near-interface Ga dangling bond backed by three N, SiO2 on the polar faces of Al0.25Ga0.75N, 0.6 Å into the Al0.25Ga0.75N from interface 1, the metal face, (0001), of Al0.25Ga0.75N against SiO2, total charge 0, reaction: among the atoms of Ga• + H2O, a step that breaks Ga-O and O-H and forms Al-O, Ga-H, Ga-O and Ga-O | HISS (remark: one path at one site in one model; an end point may not be fully relaxed; may include a change elsewhere in the stack; the reactants have a lower arrangement; not checked against measurements) | EIS relative to neutral DB + H2O(g): -1.56 eV
threefold-coordinated Si atom with one dangling bond and three C neighbours, near the interface between SiO2 and the polar (0001) and (000-1) faces of 4H-SiC (model no. 3), 0.6 Å into the 4H-SiC from interface 1, the Si face, (0001), of 4H-SiC against SiO2, total charge 0, reaction: Si• + H2O → Si-OH + H | DFT (r2SCAN) (remark: one path at one site in one model; the released atom ends up bonded, not free; not checked against measurements) | EIS relative to neutral DB + H2O(g): -0.22 eV | energy change from the isolated neutral dangling bond and gaseous H2O to the final state: -2.62 eV